Calculated properties

We ran HSE06 on the point defect Fe_Ta in Ta4N5 (space group I4/m, no. 87) (1 in 16) (remark: doubtful: it includes the strain energy of another functional's geometry) and found that its substitution energy is 2.10 eV. We ran MACE-MPA-0 (machine-learned potential) on I substituting for Cl (10-fold site) in BaSrCl4 (space group R-3m) (1 in 16) and found that its substitution energy is 1.43 eV. We ran optB88-vdW on the point defect Mg_W in delta-tungsten mononitride (1 in 18) (remark: doubtful: it includes the strain energy of another functional's geometry) and found that its substitution energy is -3.12 eV. When the point defect As_P in Cd3PCl3 (space group Pm, no. 6) (1 in 4) is calculated with r²SCAN, the substitution energy is 0.02 eV. When the point defect Zn_Ga in GaCuAg (space group P-6m2, no. 187) (1 in 12) is calculated with PBEsol (remark: doubtful), the substitution energy is -0.23 eV. We ran HSE06 on the point defect Nb_Zr (6-fold site) in Zr3Ge2SiN8 (space group Imm2, no. 44) (1 in 6) and found that its substitution energy is 1.40 eV. We ran PBEsol+D3(BJ) on the point defect I_Se (site 4 of 4) in Ga2InTeSe2 (space group P1, no. 1) (1 in 12) (remark: doubtful: it includes the strain energy of another functional's geometry) and found that its substitution energy is 0.71 eV. We ran MACE-MPA-0 (machine-learned potential) on the point defect Li_Cd in chalcopyrite cadmium tin diarsenide (1 in 8) and found that its substitution energy is -0.64 eV. When the point defect Fe_Ru in Al2RuSc3 (space group P4/mmm, no. 123) (1 in 4) is calculated with vdW-DF-cx (remark: doubtful: it includes the strain energy of another functional's geometry), the substitution energy is 1.10 eV. When the point defect Zn_Ta in anti-CdI2-type ditantalum carbide (1 in 18) is calculated with r²SCAN, the substitution energy is 3.07 eV. We ran r²SCAN on the point defect Pb_In (6-fold site) in Sn3In7 (space group P63mc, no. 186) (1 in 28) and found that its substitution energy is -0.13 eV. When Li substituting for Zn in ZnGa2SSe3 (space group P1) (1 in 5) is calculated with r²SCAN, the substitution energy is 0.37 eV.